Simulation summary

compound	symmetry	method	result
Cs₃Cd₂VS₆	C2/c	r²SCAN	crystal density 3.58 g/cm3; E_coh per atom 3.35 eV atom⁻¹
Ag2TiNbS4	P63/mmc	r2SCAN+rVV10	crystal density 5.81 g/cm3; energy relative to competing phases 87 meV atom⁻¹; E_coh per atom 4.75 eV atom⁻¹; total DOS at the Fermi energy 0.28 per eV per atom
Li₁₁MgFe₁₂Se₁₂S₁₂	P1	r2SCAN+rVV10	crystal density 3.42 g/cm3; energy relative to competing phases 17 meV atom⁻¹; E_coh per atom 3.94 eV atom⁻¹; total DOS at the Fermi energy 0.24 per eV per atom
VCu₂Zn	P4/mmm	r²SCAN	crystal density 8.00 g/cm3; energy relative to competing phases 40 meV atom⁻¹; E_coh per atom 3.51 eV atom⁻¹; total DOS at the Fermi energy 0.43 per eV per atom
Mn₂CrSbS₆	C2/c	r2SCAN+rVV10	crystal density 3.90 g/cm3; energy relative to competing phases 45 meV atom⁻¹; total DOS at the Fermi energy 0.19 per eV per atom
ScSb2	P4/nmm	r2SCAN+rVV10	crystal density 6.49 g/cm3; E_coh per atom 3.87 eV atom⁻¹; total DOS at the Fermi energy 0.49 per eV per atom
CrGe₂	P4/mmm	r²SCAN	crystal density 6.98 g/cm3; E_coh per atom 3.65 eV atom⁻¹; total DOS at the Fermi energy 0.211 per eV per atom
SrRh₂Ge₄	P6₃/mmc	r²SCAN	crystal density 7.23 g/cm3; energy relative to competing phases 101 meV atom⁻¹; E_coh per atom 4.53 eV atom⁻¹; total DOS at the Fermi energy 0.35 per eV per atom